Calculated properties

ωB97M-V/C-PCM//B3LYP-D4 gives the HF/H₃PO₄-driven aqueous cleavage of the Si-O bond in the SiO_xN_y model cluster Si(NH₂)₃-OSiH₃ (3 more waters included explicitly, 1 mol dm⁻³ etchant with its components already associated, proceeds associatively) (remark: this method missed its lab check; the change with temperature is unreliable; probably overstates the barrier, as another protonated group would leave first; a deeper minimum may come first, from which it would be higher) a log10 of the Eyring rate per bond in s⁻¹ (80 °C, 1 mol/L of preassociated etchant) of -2.4 and a log10 of the Eyring rate per bond in s⁻¹ (160 °C, 1 mol/L of preassociated etchant) of 0.4.

DLPNO-CCSD(T)/CBS//B3LYP-D4 plus ωB97M-V/SMD solvation gives the aqueous cleavage of the Si-Ge bond of SiH2(GeH3)-GeH3 (a cluster model of SiGe) by F⁻ (no further explicit waters, etchant at 1 mol/L, associative path) (remark: this method missed its lab check; the change with temperature is unreliable; rough, as its top isn't a saddle; with so few waters the barrier may be far off; ωB97M-V's barriers for Ge and SiGe are far above those from measured etch rates) a log10 of the Eyring rate per bond in s⁻¹ (80 °C, 1 mol/L of etchant) of 8.7.

LC-ωPBE-D3(BJ)/SMD//B3LYP-D4 predicts that Si–N bond cleavage by aqueous OH⁻ in the silicon nitride cluster model Si(OH)₃-NHSiH₃ (microsolvated by 2 extra waters, 1 mol/L etchant, associative route) (remark: this method missed its lab check; the change with temperature is unreliable; ωB97M-V's Si-N barriers are far below those from measured etch rates) has a log10 of the Eyring rate per bond in s⁻¹ (80 °C, 1 mol/L of etchant) of 4.9.

LC-ωPBE-D3(BJ)/SMD//B3LYP-D4 predicts that the aqueous cleavage of the Si-H bond of Si(GeH3)3-H (a cluster model of SiGe) by water (helped by H3PO4) (3 further explicit waters, etchant at 1 mol/L, direct path with no adduct) (remark: this method missed its lab check; the change with temperature is unreliable) has a log10 of the Eyring rate per bond in s⁻¹ (80 °C, 1 mol/L of etchant) of -9.9 and a log10 of the Eyring rate per bond in s⁻¹ (160 °C, 1 mol/L of etchant) of -7.7.

LC-ωPBE-D3(BJ)/SMD//B3LYP-D4 predicts that the wet-etch step in which aqueous OH⁻ breaks the Si-H bond of SiGe (modeled as the cluster SiH(GeH₃)(OH)-H) (microsolvated by 3 extra waters, 1 mol/L etchant, associative route) (remark: this method missed its lab check; the change with temperature is unreliable) has a log10 of the Eyring rate per bond in s⁻¹ (80 °C, 1 mol/L of etchant) of 3.8.

r2SCAN-D4/SMD//B3LYP-D4 gives the aqueous cleavage of the Si-Si bond of SiH(SiH3)(OH)-SiH3 (a cluster model of silicon) by OH⁻ with N(CH3)4⁺ (3 further explicit waters, etchant at 1 mol/L, its parts already together, associative path) (remark: this method missed its lab check; the change with temperature is unreliable) a log10 of the Eyring rate per bond in s⁻¹ (80 °C, 1 mol/L of preassociated etchant) of 4.6.

PBE0-D3(BJ)/SMD//B3LYP-D4 gives aqueous oxalic acid attack on the Zn-O bond joining Zn(OH)(H₂O)₂ and OIn(OH)₂(H₂O) in a cluster model of an In/Ga/Zn/Sn oxide like IGZO or ITO (3 extra explicit H2O, [etchant] = 1 M, incoming ligand coordinates to the metal first) (remark: this method missed its lab check; the change with temperature is unreliable; the metal has fewer neighbors than in many solids, so may react far more easily than its film; the metal may hold too few waters; ωB97M-V's barriers on metals are below measured ones; forms with a further bridge, which can be much lower, were left out) a log10 of the Eyring rate per bond in s⁻¹ (80 °C, 1 mol/L of etchant) of 8.1.

r2SCAN-D4/SMD//B3LYP-D4 predicts that the Si–N bond-breaking reaction between H₃PO₄ and Si(OH)₃-NHSiH₃ (silicon nitride in the cluster approximation) under aqueous conditions (without additional explicit water molecules, etchant 1 mol L⁻¹, associative route) (remark: this method missed its lab check; the change with temperature is unreliable; ωB97M-V's Si-N barriers are far below those from measured etch rates) has a log10 of the Eyring rate per bond in s⁻¹ (80 °C, 1 mol/L of etchant) of 7.8 and a log10 of the Eyring rate per bond in s⁻¹ (160 °C, 1 mol/L of etchant) of 7.0.

PBE0-D3(BJ)/SMD//B3LYP-D4 gives aqueous H2O attack on the Si-O bond of the Si(OH)₃-OSi(CH₃)₃ cluster (silylated oxide or low-k film model) (model with 3 extra explicit waters, reacting associatively in pure water) (remark: this method missed its lab check; the change with temperature is unreliable) a log10 of the Eyring rate per bond in s⁻¹ (80 °C, in pure water) of -2.7 and a log10 of the Eyring rate per bond in s⁻¹ (160 °C, in pure water) of -1.7.

r2SCAN-D4/SMD//B3LYP-D4 predicts that the aqueous cleavage of the Si-N bond of Si(NH2)(OH)2-NH2 (a cluster model of silicon nitride) by H2F3⁻ (3 further explicit waters, etchant at 1 mol/L, associative path) (remark: this method missed its lab check; the change with temperature is unreliable; ωB97M-V's Si-N barriers are far below those from measured etch rates) has a log10 of the Eyring rate per bond in s⁻¹ (80 °C, 1 mol/L of etchant) of 7.7.

r2SCAN-D4/SMD//B3LYP-D4 gives Si–N bond cleavage by aqueous HF₂⁻ in the silicon nitride cluster model Si(NH₂)₂(OH)-NHSiH₃ (without additional explicit water molecules, etchant 1 mol L⁻¹, associative route) (remark: this method missed its lab check; the change with temperature is unreliable; probably overstates the barrier, as another protonated group would leave first; with so few waters the barrier may be far off; ωB97M-V's Si-N barriers are far below those from measured etch rates) a log10 of the Eyring rate per bond in s⁻¹ (80 °C, 1 mol/L of etchant) of 1.6.

LC-ωPBE-D3(BJ)/SMD//B3LYP-D4 predicts that low-k OSG Si-O scission by 2 HF (aqueous, cluster model Si(CH₃)₂(OH)-OSi(OH)₃) (3 more waters included explicitly, 1 mol dm⁻³ etchant with its components already associated, proceeds associatively) (remark: this method missed its lab check; the change with temperature is unreliable) has a log10 of the Eyring rate per bond in s⁻¹ (80 °C, 1 mol/L of preassociated etchant) of 0.8.